DFT results

Within r2SCAN+rVV10, Im-3m Nb(100) on Aea2 Si2CN4(100) is found to have a minimum atom–atom distance between film and substrate of 2.22 Å and a dipole-induced potential shift at the interface of -1.19 eV.